Simulation summary

Crystal	Space group	Case	Method	Result
hexagonal GaP	-	+1% uniaxial strain along [1-100]	DFT (PBEsol)	lowest optical phonon frequency at Γ (imaginary shown as negative) 73.46 1/cm
Cu2Pt	#139	-	DFT (r2SCAN)	calculated electronic band gap 0.0 eV